Calculations on Nb1 Ni2 Si2 (space group I4/mmm) with TM yield a formation energy of -0.70 eV/atom.

With HSE06 hybrid DFT, we obtain for Al1 Cd3 In2 (space group Cmmm) (ε_biax = -3.6% in the (001) plane) a calculated band gap of 0.00 eV.

Calculations on Hg1 S1 Si1 (space group P3m1) with DFT-LDA yield a calculated band gap of 0.47 eV.

With GGA-PBEsol, we obtain for MgHfTe2 (space group P63/mmc) an elastic constant C33 of 114.8 GPa, an elastic constant C44 of 49.25 GPa, a Poisson's ratio (Hill average) of 0.288, a longitudinal speed of sound in a polycrystal of 3.866 km/s, a transverse speed of sound in a polycrystal of 2.109 km/s and an elastic Debye temperature of 241.8 K.